Calculated properties

Crystal & Method & Remark & VBO (Ga2AsP relative to Ge) [eV] & CBO (Ga2AsP relative to Ge) [eV] \\
\hline
tetragonal Ga2AsP(100) [zincblende (110)] on top of cubic Ge(110) & r²SCAN+rVV10 & not checked against measurements & -0.71 & 0.32 \\